{"compound": "scheelite-type BiAsO4(001) slab", "system": "thickness t = 11.6 Å", "method": "LAK", "remark": "doubtful: it includes the strain energy of another functional's geometry", "surface energy [J m-2]": 0.6}
{"compound": "zinc-blende InN(110) slab", "system": "thickness t = 14.1 Å", "method": "vdW-DF-cx", "remark": "doubtful: it includes the strain energy of another functional's geometry", "surface energy [J m-2]": 1.6}
{"compound": "BaSb2O6", "space_group": "P-31m", "system": "(11-20) surface, 8.1 Å film", "method": "r2SCAN meta-GGA", "surface energy [J m-2]": 1.2}
{"compound": "pilsenite (Bi4Te3)", "system": "(11-20) surface, thickness t = 4.4 Å", "method": "PBE+D3", "remark": "doubtful: it includes the strain energy of another functional's geometry", "surface energy [J m-2]": 0.5}
{"compound": "orthorhombic MgZr2TiBi2(100) slab", "space_group": "Immm", "system": "thickness t = 4.2 Å", "method": "DFT (PBE)", "surface energy [J m-2]": 0.9}
{"compound": "Co3ZnSi5", "space_group": "P3m1", "system": "(11-20) surface, 5.7 Å film", "method": "WC", "remark": "doubtful: it includes the strain energy of another functional's geometry", "surface energy [J m-2]": 1.9}
{"compound": "cubic FeCo3(111) slab", "space_group": "Pm-3m", "system": "thickness t = 4.0 Å", "method": "r2SCAN meta-GGA", "surface energy [J m-2]": 2.4}
{"compound": "anatase-type ZrO2(001) slab", "system": "thickness t = 5.4 Å", "method": "DFT (PBEsol)", "remark": "doubtful: it includes the strain energy of another functional's geometry", "surface energy [J m-2]": 1.3, "experimental value": "ZrO2 (monoclinic, P21/c): mean surface energy 1.9 J/m² (surface enthalpy, derived from experimental data)"}
{"compound": "tsumgallite (HGaO2)", "system": "(010) surface, thickness t = 7.4 Å", "method": "MACE-MPA-0 (machine-learned potential)", "surface energy [J m-2]": 1.2}
{"compound": "wurtzite AlN", "space_group": "P63mc", "system": "(10-10) surface, 13.5 Å film", "method": "DFT-LDA", "surface energy [J m-2]": 2.5}
{"compound": "zinc-blende ZnS(110) slab", "space_group": "F-43m", "system": "thickness t = 15.4 Å", "method": "DFT (PBE)", "surface energy [J m-2]": 0.4}
{"compound": "SiO2", "space_group": "C2221", "system": "(110) surface, 13.1 Å film", "method": "DFT (PBEsol)", "surface energy [J m-2]": 1.7, "experimental value": "SiO2 (phase not stated): mean surface energy 0.287 J/m²"}